| Formula | Space group | Case | Method | Remark | Result |
|---|---|---|---|---|---|
| interstitial H near the Al₂O₃/InP(001) interface, the InP being In-terminated | - | 4.4 Å into the amorphous Al2O3 from interface 1, the upper cation-terminated (001) face of InP against Al2O3, bonded to 1 O at charge +1, bonded to 2 Al at charge -1 | TASK | one site in one model; shallow levels aren't counted; its depth differs with its charge | sole stable charge state within the InP band gap 1 e |
| interstitial H in amorphous In-Ga-Zn oxide (In:Ga:Zn = 3:1:2) | - | 168-atom sample no. 3, Fermi level at the conduction band minimum, against ½H2 | HISS | a learned potential made the glass; the activation energy is too high, to judge by measurements; corrected for the glass's own relaxation | formation plus migration energy for long-range diffusion, from the lowest-energy site, charge state +1 0.45 eV |
| interstitial H near the interface of Si3N4 on Si(111) | - | 2.4 Å into the Si from interface 1, bonded to 1 Si at charge +1, bonded to 1 Si at charge -1 | DFT-HSE06 | one site in one model | net magnetic moment (spin only) in charge state -1 0.00 μB; nearest-neighbor distance of the H atom, to Si, charge state -1 1.641 angstrom; IAO partial charge on H (charge state -1) -0.23 e |
| a-GaZnO (Ga:Zn = 5:1) | - | Ga atom (bonded to 4 O; 3.65 Å from the defect) at an O vacancy (charge 0; the missing O was bonded to 2 Ga and 1 Zn; nearest metals Ga at 1.2 Å, Ga at 1.6 Å, Zn at 2.5 Å, Ga at 3.1 Å and Ga at 3.3 Å) | DFT-r2SCAN | such values missed their lab check; a learned potential made the glass | nuclear quadrupole coupling constant C_Q of ⁷¹Ga -22.3 MHz; asymmetry parameter of the nuclear quadrupole interaction 0.69 |
| single Sb adatom at a square-microfacet (A-type) step on the Co(0001) surface | - | - | transition-state theory on r2SCAN+rVV10 with RPBE's prefactor | this method missed its lab check on barriers | hopping rate per path for step descent at 25 °C 0.25 s⁻¹; hopping rate per path for step descent at 100 °C 90 s⁻¹; hopping rate per path for step descent at 250 °C 73000 s⁻¹; hopping rate per path for step descent at 400 °C 3e+06 s⁻¹ |
| MgO | Fm-3m | B on Mg's site next to B on Mg's site, charge -1, spin 1/2, about C2v symmetry | DD-PBE0 on HSE06 geometries | - | total boron spin population 0.65 electrons; total magnesium spin population 0.04 electrons; total oxygen spin population 0.32 electrons |
| cubic BN (F-43m) with S on 3.12% of the N sites (2.7×10²¹ cm⁻³) | - | periodic array of neutral dopants, at the undoped r2SCAN lattice, no spin-orbit coupling | LAK on r2SCAN geometries | not checked against measurements | Fermi level relative to the conduction band minimum 0.676 eV |
| the reaction (Cp)* → cyclo[CCHCHCHCH]* + H* on Al-terminated NiAl(100) | - | - | rev-vdW-DF2 | not checked against measurements | reaction energy with each species adsorbed separately 0.23 eV |
| clean Pd(111) | - | surface Pd atom (bonded to 9 Pd, and to Cl of the adsorbate; level with the adsorbate-free surface's top heavy atom; one of 2 alike) beside reacted HCl (split into Cl (on Pd) and H (on Pd)), adsorbed at a surface density of 0.95 × 10¹⁴ per cm² | r2SCAN+rVV10 | other products may be lower | shortest Pd–Pd bond length 2.69 angstrom; longest Pd–Pd bond length 2.90 angstrom; d(Pd–Cl_ads) 2.42 angstrom |
| cubic RuSi | Pm3̄m | Al dissolved, element-rich limits at μ_i = μ_i(pure element) or where a vacancy formation energy reaches zero, other compounds neglected | RPBE on r2SCAN geometries | not checked against measurements | equilibrium interstitial diffusion activation energy Q in the Ru-rich limit, measured from its lowest-energy site 8.22 eV; equilibrium interstitial diffusion activation energy Q in the Si-rich limit, measured from its lowest-energy site 7.75 eV |
| layered hexagonal (held flat) Al0.75Sc0.25N with Hf on 6.25% of the cation sites and compensating vacancies on 2.08% of the cation sites | - | clamped to the wurtzite phase's (0001) plane at +1% biaxial strain, one quasi-random Al32Sc12Hf3N48 cell | r2SCAN+rVV10 | not checked against measurements | relative energy with respect to the wurtzite film 144.8 meV per formula unit |
| monoclinic HfO₂ | P2₁/c | La(Hf)-Si(Hf) pair, charge 0, spin 1/2, about C1 symmetry, nucleus: O with 1 O at 2.10 Å and 3 Hf at 2.11 to 2.17 Å, with the most spin | r2SCAN on HSE06 geometries | a lower, rearranged state exists; in a test radical the isotropic part was over 25% off the all-electron value | ¹⁷O A_iso -99.7 MHz; anisotropic ¹⁷O hyperfine coupling constant b (A∥ = a + 2b) -84.1 MHz |
| SiH(CH₃)₃ + SiCl₂ → CH₃SiH(CH₃)SiCl₂CH₃ (insertion, gas phase) | - | - | PBE0-D3(BJ)//ωB97X-D3(BJ) | the same calculation in ωB97M-V missed its lab check on activation energies | Δ‡H at 298 K (singlet PES, referenced to separated reactants) 78.4 kJ/mol |
| amorphous In-Ga-Zn oxide (In:Ga:Zn = 1:3:6) | - | Zn atom (neighbours O at 1.90, 1.91, 2.05 and 2.09 Å; nearest metal Zn at 2.88 Å; 2.42 Å from the defect) at interstitial H (charge +1; as a hydroxyl; nearest metals Zn at 2.3 Å, Zn at 2.4 Å, Zn at 2.8 Å, Zn at 2.9 Å and In at 2.9 Å) | r2SCAN ΔSCF | not checked against measurements; a learned potential made the glass; without the cell's charged background, about 0.2 eV higher per unit of positive charge | Zn 2p core-level shift (CLS) from the mean Zn binding energy in the pristine film -0.08 eV |
| Cu₂O(111) (clean surface) | - | surface Cu atom (bonded to O, and to I of the adsorbate; 0.6 Å below the adsorbate-free surface's top heavy atom; one of 2 alike) beside reacted SiH2I2 (split into H2ISi (on Cu and O) and I (on Cu)), adsorbed at a surface density of 0.81 × 10¹⁴ per cm² | r2SCAN ΔSCF on r2SCAN+rVV10 geometries | its lab check passed, but had no case like this; another termination may be more stable; the surface is metastable, as it has a lower form; includes a rearrangement of the slab; its calibration, in a metal, may not carry over; other products may be lower; less sure for a transition metal in a compound | Cu 2p3/2 BE (vs. E_vac of the adsorbate-free surface, one-point calibration to experiment) 937.81 eV |
| Ti₃AlC(001)/a-HfO₂/Ti₃AlC(001) stack | - | Al atom (bonded to 1 F at 1.95 Å and 8 Ti at 2.72 to 3.19 Å; bonded to the added F; in the electrode's outer plane) at F on O's site (1.8 Å into the amorphous HfO2 from the electrode's outer plane) in a stack | LAK ΔSCF on r2SCAN geometries | atoms' shifts narrowly missed their lab check; one small model of the interface; the stack's own moments are left out; the frozen core made Al's shifts 12% off in test molecules | Al 2p binding energy shift with respect to the same atom without the defect 0.12 eV |